First-principles data

compound; symmetry; theory; remark; Ga₅AlN₃As₃–In₅AlN₃As₃ mixing energy (P31m endmembers as reference) [meV atom⁻¹]
In₄GaAlN₃As₃; Cm; BLYP; doubtful: it includes the strain energy of another functional's geometry; -35.59